First-principles data

C12H24Br8Fe3N24 (space group P-3) was studied in r2SCAN+rVV10, where its avg. Bader charge (Fe) equals 1.34 e, its avg. Bader charge (C) equals 0.70 e, its avg. Bader charge (N) equals -0.46 e, its avg. Bader charge (H) equals 0.12 e and its avg. Bader charge (Br) equals -0.54 e.